Calculated properties

amorphous HfO2 with 6.7 OH/nm², reaction O-H* + HfCp(NMe2)3 → O-Hf(C5H5)(NMe2)2* + HNMe2 (HfCp(NMe2)3 = (cyclopentadienyl)tris(dimethylamido)hafnium) at a full inhibitor layer of 1-hexyne (bound by BuCCH + OH* → C6H9* + H2O; 5.0 per nm²), 10 Pa gas pressure, 1.19 nm² cell; transition-state theory on optB88-vdW//r²SCAN+rVV10 (remark: not checked against measurements; from a constrained structure, not a true saddle; one patch of a glass that a learned potential made; with estimated vibrations); Arrhenius parameter E_a for the rate constant from the adsorbed state at 250 °C 8.06 eV; log10 of the surface reaction rate constant relative to the adsorbed state, k in s⁻¹, T = 250 °C -69.6; base-10 logarithm of the reactive sticking coefficient, 250 °C -78.8